a shorted capacitor of polar (Pca21) Hf0.5Zr0.5O2 (001) between RuAl(110) electrodes, 8 cation planes thick, ordered alloy, CsCl-type RuAl strained to fit the film, abrupt single-domain model, polarization counted from cubic fluorite, with 1 O removed for each outermost cation at its top interface, polarized toward the top interface by RPBE on r²SCAN+rVV10 geometries (remark: not checked against measurements; a band edge may be pinned at the Fermi level) → change in electron barrier height at the top interface relative to the stoichiometric interface -1.22 eV
polar Pca2₁ phase of ZrO2 with 6.25 cat.% La and 6.25 cat.% Nb, uniform switching with polar-spacer interchange, (001) film, ε_biax = -2%, one quasirandom Zr28La2Nb2O64 cell by DFT-PBEsol (remark: the same calculation in r2SCAN+rVV10 missed its lab check; real films switch at far lower fields) → forward intrinsic coercive field (maximum-slope estimate from the switching path) 7.1 MV/cm, intrinsic coercive field from the maximum slope of the switching path, backward 8.3 MV/cm
wurtzite Al0.86Sc0.14N(0001) film sandwiched between two Ni(111) electrodes under short-circuit boundary conditions, 8 cation layers thick, ordered alloy with minority cations in zigzag chains, fcc Ni strained to match the film, abrupt interfaces, single domain by RPBE on r²SCAN+rVV10 geometries (remark: not checked against measurements) → out-of-plane internal field E_int in the film (positive if parallel to the polarization) 1.5 MV/cm
ZrHfO4 in #7, complex formed by H at an interstitial site and La on the Zr site, polar orthorhombic phase, Hf and Zr in alternate (001) planes, charge +1, spin 1/2, about C1 symmetry, nucleus: Zr with 7 O at 2.02 to 2.27 Å, 2.12 Å from the atom with the most spin by DD-PBE0 on HSE06 geometries (remark: a lower, rearranged state exists; the isotropic part lacks core polarization) → b(⁹¹Zr) (axial hf coupling, A∥ = a + 2b) -0.81 MHz
the gas-phase protolysis CuCl + HBr → CuBr + HCl by collision theory for hard spheres 5 Å across (remark: not checked against measurements; no saddle was found, and the real rate may be far lower) → log10 of the upper-bound bimolecular rate constant in cm³/(molecule·s) at 100 °C (high-pressure limit) -9.5, log10 of the upper-bound bimolecular rate constant in cm³/(molecule·s) at 200 °C (high-pressure limit) -9.4, log10 of the upper-bound bimolecular rate constant in cm³/(molecule·s) at 300 °C (high-pressure limit) -9.4, log10 of the upper-bound bimolecular rate constant in cm³/(molecule·s) at 400 °C (high-pressure limit) -9.4
AlN in F-43m, Sb on Al's site at the intrinsic stacking fault on (111), charge 0 by r²SCAN (VASP) → Q_Bader(Sb), site nearest the fault plane 1.4 e, distance from Sb on the site closest to the fault plane to its nearest N neighbor 2.125 Å, off-center displacement of Sb at the site closest to the fault plane 0.28 Å, net atomic charge of Sb from Bader analysis, far from the fault 1.3 e, smallest antimony–nitrogen separation well away from the fault 2.112 Å, off-center displacement of Sb far from the fault 0.35 Å
bare Mo(110) surface, ordered monolayer of C6H6O (R-OH → RO* + ½ H2, R = phenyl) by optB88-vdW on rev-vdW-DF2 geometries (remark: this kind of calculation missed its lab check; at one density or more, a ring has leant over, and binds through its carbons) → SAM packing density with the lowest energy per adsorbate (3.58 vs 4.09 vs 4.77) 4.77 molecules/nm²
amorphous In-Zn oxide (In:Zn = 1:5), O atom (bonded to 1 In and 3 Zn; 2.59 Å from the defect) at interstitial H (charge -1; as H on metal; nearest metals In at 1.8 Å, Zn at 1.8 Å, Zn at 2.8 Å, Zn at 2.9 Å and Zn at 3.0 Å) by HSE06 on r²SCAN geometries (remark: such values missed their lab check; a learned potential made the glass; usually not the lowest form at this charge) → electric quadrupole coupling constant C_Q of the O-17 nucleus -2.08 MHz
gaseous VCl3(OtBu), name: (tert-butoxo)trichlorovanadium by ωB97M-V//ωB97X-D3(BJ) → cation relaxation energy (E_relaxed − E_neutral geometry) -0.46 eV, change in anion energy upon geometry optimization from the neutral structure -0.64 eV
ZrSSe (S-Zr-Se from the bottom) on ZrS2 at an upper-layer sliding of 5/12 of the long cell diagonal from AbC CbA stacking, strain-matched to a common lattice, stacking letters run upward with anion sites capitalized, AbC AcB falls at 1/3 by r²SCAN+rVV10 (remark: not checked against measurements) → total energy relative to the AbC AcB stacking 6.67 meV per unit cell, vertical distance between the nearest atomic planes of adjacent layers 3.112 Å, potential step (top vacuum minus bottom vacuum) -34.4 mV
GaAs (111)A (clean, 2x2 reconstruction), reaction PH3(g) → PH2* + H* (dissociative adsorption; PH2 goes to the Ga atom and H to the As atom) at two bonded surface atoms (bare Ga and bare As), 1.66 nm² supercell by r²SCAN+rVV10 (remark: this method missed its lab check on barriers) → energy barrier measured from the adsorbed state 1.21 eV, saddle-point energy relative to the separated reactants 0.67 eV, activation energy for the back reaction 0.99 eV
C_O with added H near the a-SiO2/a-InGaZnO4 interface, 1.2 Å from interface 1 on the amorphous SiO2 side by DFT-HSE06 (remark: one site in one model; not checked against measurements) → detachment energy of hydrogen as a free atom, with the charge state staying at 0 4.11 eV, detachment energy of hydrogen as a free atom, with the charge state staying at -1 4.58 eV
the aqueous cleavage of the Si-O bond of Si(OH)3-OSi(OH)3 (a cluster model of SiO2) by HF, 6 further explicit waters, etchant at 1 mol/L, associative path by B3LYP-D4/C-PCM (remark: this method missed its lab check) → free energy rise between the two structures that determine the ωB97M-V barrier (25 °C) 34.0 kJ/mol
amorphous oxide with a metal composition of In:Ga:Zn = 3:1:2, Zn atom (bonded to 4 O; 2.67 Å from the defect) at interstitial H (charge -1; as a hydroxyl; nearest metals In at 2.5 Å, In at 2.6 Å, Zn at 2.6 Å, Zn at 2.7 Å and Zn at 2.7 Å) by LAK on r²SCAN geometries (remark: such values missed their lab check; a learned potential made the glass; metals trap two of the electrons, and in HSE06 such forms are almost never as stable as charge +1; includes a lasting rearrangement of the glass) → C_Q (e²qQ/h) of ⁶⁷Zn -21.8 MHz
gas-phase reaction SiF3(NEt2) → SiHF3 + EtN=CHMe by PBE0-D3(BJ) (remark: not checked against measurements) → one-step entropy change on activation at 298 K and 1 bar -3 J/(mol K)
diamond cubic Si in Fd-3m, Bi on Si's site next to Te on Si's site, in its lowest form at each charge by DFT-r2SCAN → ΔV_rel (q = +1, EF = EV) 27.3 Å^3, relaxation volume of the defect with charge +1, electron chemical potential at the CBM 24.5 Å^3, biaxial strain coefficient of the formation energy ((001) plane, tensile strain positive) in charge state +1, Fermi energy at the valence-band maximum -209 meV/%, strain derivative of the defect formation energy for uniaxial stress along [110] (tensile strain positive), charge state +1, EF at the VBM, minimum over defect orientations -116 meV/%, max. dE_f/dε over orientations (uniaxial stress ∥ [110], tensile ε > 0, q = +1, EF = E_VBM) -80 meV/%
a bilayer of SnSSe (S-Sn-Se from the bottom) on HfSe2 midway between AbC AcB and AbC BaC stacking, sites lettered from the bottom, anions in capitals, strained to a common lattice by optB86b-vdW (remark: not checked against measurements; rough, as the gap is nearly or fully closed; sensitive to the choice of valence shells) → total energy relative to the AbC AcB stacking 19.61 meV per unit cell, vertical distance between the nearest atomic planes of adjacent layers 3.120 Å
NH2/NH-terminated β-Si3N4(0001) (6.0 NH2 nm⁻², 6.0 NH nm⁻²), band of the Si-N stretch of NH2 bonded to Hf and Si (mixed with the motion of the slab's own bonds; symmetric Si-N stretch of N bonded to Hf and two Si; 5 modes per cell) at the reacting site after the step N-HfCl2(NH2)* + NH3 → N-HfCl(NH2)2* + HCl (earlier: HfCl4 binds at N-H and loses Cl as HCl, then NH3 replaces the grafted group's Cl with NH2, releasing HCl), 1.5 nm² surface cell by r²SCAN+rVV10 (remark: the product may have lower forms; less sure, as it couples to atoms that were held) → portion of the band attributable to the stated motion 50 %
the aqueous cleavage of the Si-Sb bond of SiF3-SbH2 (a cluster model of antimony-doped silicon) by HF2⁻, 3 further explicit waters, etchant at 1 mol/L, associative path by ωB97M-V/SMD//B3LYP-D4 (remark: this method missed its lab check) → Gibbs energy change ΔG for forming the prereaction complex from the separated reactants at 25 °C 24.5 kJ/mol, relative Gibbs energy of TS1 (Si-F formation, 25 °C, separated reactants taken as zero) 25.4 kJ/mol, Gibbs free energy at 25 °C of adduct intermediate Int1 referenced to the infinitely separated reactants -8.8 kJ/mol, Gibbs free energy ΔG at 25 °C of the second transition state, in which the Si–F bond forms and hydrogen is transferred, referenced to infinitely separated reactants 10.9 kJ/mol, G(INT2, adduct) − G(separated reactants) at 25 °C -8.1 kJ/mol, ΔG(isolated reactants → IM3) at 25 °C (bond broken and new group on the center in IM3) -14.3 kJ/mol
amorphous oxide with a metal composition of In:Ga:Zn = 2:1:2, O atom (bonded to 1 Ga and 2 Zn; to 1 Ga and 3 Zn without the defect; 3.25 Å from the defect) at an O vacancy (charge +2; the missing O was bonded to 1 In, 1 Ga and 1 Zn; nearest metals Ga at 1.9 Å, Zn at 2.0 Å, In at 2.6 Å, Ga at 3.3 Å and Ga at 3.3 Å) by DFT-r2SCAN (remark: such values missed their lab check; a learned potential made the glass; includes a lasting rearrangement of the glass) → electric quadrupole coupling constant C_Q of the O-17 nucleus -4.17 MHz, electric field gradient asymmetry parameter 0.76
H-terminated Ge(100)-(2×1) (one H per dimer atom), O atom (in Cl2MoO2; bonded to Mo) of reacted MoO2Cl2 (inserted into a surface Ge-Ge bond), at a coverage of 0.78/nm² by r²SCAN on r²SCAN+rVV10 geometries (remark: other products may be lower; less sure, as electrons probably drifted into a level that the hole pulls down) → Bader charge of O with the core hole (hole charge included) -0.51 e, gain in QTAIM electron population of the adsorbate due to the core hole (exaggerates the charge transfer) 0.52
amorphous oxide with a metal composition of In:Ga:Zn = 5:1:3, Ga atom (bonded to 4 O at 1.84 to 1.88 Å), quenched sample no. 5, free of defects by LAK on r²SCAN geometries (remark: such values missed their lab check; a learned potential made the glass) → ⁷¹Ga NMR quadrupolar coupling parameter C_Q 8.6 MHz
amorphous oxide of In and Ga in the atomic ratio 1:5, O atom (bonded to 3 Ga; 2.87 Å from the defect) at an O vacancy (charge 0; the missing O was bonded to 3 Ga; nearest metals Ga at 1.4 Å, Ga at 1.7 Å, Ga at 2.1 Å, Ga at 3.1 Å and Ga at 3.6 Å) by DFT-r2SCAN (remark: not checked against measurements; a learned potential made the glass; with the core hole its sign may differ) → initial-state O 1s core-level binding energy shift relative to the O average in the defect-free film 0.55 eV, initial-state oxygen 1s core-electron binding energy minus that of the same atom without the defect 0.02 eV
wurtzite ZnO, complex formed by Li at an interstitial site and Cu on the Zn site, charge +1, spin 1/2, about C1 symmetry, nucleus: Cu with 4 O at 1.87 to 2.29 Å and 1 Li at 2.41 Å, part of the defect and with the most spin by PBEsol on HSE06 geometries → spin density integrated over the atom's Voronoi cell 0.539 electrons